First-principles data

Crystal; Symmetry; System; Theory; DOS within ~0.2 eV of EF [states/eV per atom]; avg. Fermi velocity vF [10⁵ m/s]
TiRhCu2; I4/mmm; +3% uniaxial strain along [100], other dimensions held; LDA (VWN); 0.442; 3.681